Calculations on Sn7C3 (Imm2, no. 44) with HSE06 yield a calculated energy band gap of 0.00 eV.